Calculated properties

With HSE06 (relaxed in HSE06), we obtain for H_i in a-InGaZnO4 (quench rate 3 K/ps) (remark: a learned potential made the glass; not checked against measurements) a standard deviation over sites of the lowest single-hop barrier for proton transfer to another O, charge +1 of 0.22 eV.